Calculated properties

When zirconium tungsten tin sulfide (ZrWSn2S8) in C2/m is calculated with AM05, the calculated bandgap energy is 0.00 eV.
We ran PBEsol+DMFT on palladium aluminum telluride (PdAlTe4) in P-1 and found that its maximum long-time d-shell magnetic moment in the paramagnetic phase is 0.024 μ_B, its maximum equal-time d-shell moment is 0.810 μ_B and its effective mass enhancement is 1.006.
When Mg5ZnO6 in P-6m2 (+2% biaxial strain in the (11-20) plane, other dimensions held) is calculated with rigid-ion Morse (force field), the E(ε) − E(0) is 7.931 meV atom⁻¹ and the average in-plane stress (tensile positive) is 5.408 GPa.
We ran PBEsol on lonsdaleite Si (+1.5% biaxial strain in the (0001) plane) and found that its calculated minimum direct band gap is 0.702 eV. In experiments on unstrained Si (diamond, Fd-3m), the smallest direct gap is 3.3 eV (300 K).